compound  space group  case  method  result
ErPt7  Fm-3m  (211) surface  r2SCAN  surface energy per unit area 1.80 J/m²
TiZn4  I4/m, no. 87  no spin  r2SCAN+rVV10  average volume per atom 14.5 A^3/atom
Gd5Pt2Sb  I4/mcm  -  r2SCAN  net magnetic moment μ 4.84 μB/atom
Ag8Cd4FeSn3Se12S4  Cm, no. 8  -  r2SCAN+rVV10  net magnetic moment μ 0.13 μB/atom
C14 MgIr2  -  (10-11) face  r2SCAN  work function Φ 4.42 eV
Sc2Au  Pnma, no. 62  (2 0 1) face  r2SCAN  work function Φ 3.34 eV
Ca8Y7Bi8SbSe32  C2/m  -  HSEsol  average volume per atom 27.9 A^3/atom
CdAlSbS  R3m, no. 160  -  r2SCAN  average volume per atom 27.3 A^3/atom